According to r²SCAN, cubic strontium germanate has a formation enthalpy of -2.4 eV/atom.